First-principles data

Q: What does TASK on r2SCAN geometries give for 4H-SiC (space group P6₃mc) in which Cd replaces 6.25% of the C atoms (3.0×10²¹ cm⁻³) (neutral impurity under periodic boundary conditions, hexagonal-layer site surrounded by 4 Si, site-symmetry group 3m, cell held at the undoped r2SCAN lattice, without spin-orbit coupling) (remark: not checked against measurements; the structure may be peculiar to so small a cell; another form is close in energy, and other methods may prefer it)?
A: The calculated mean energy of the third-lowest impurity band in the gap (above the valence band edge) is 3.16 eV, the calculated bottom of the third-lowest impurity band in the gap (above the valence band edge) is 2.75 eV, the calculated top of the third-lowest impurity band in the gap (above the valence band edge) is 3.82 eV, the filling of the third-lowest impurity band in the gap is 0.0 %, the share on Cd of the third-lowest impurity band in the gap is 28 % and the share on Cd's neighbors of the third-lowest impurity band in the gap is 27 %.